* Ga8Se5S3, sheet: PBEsol+D3(BJ) ionization potential (IP) 5.9 eV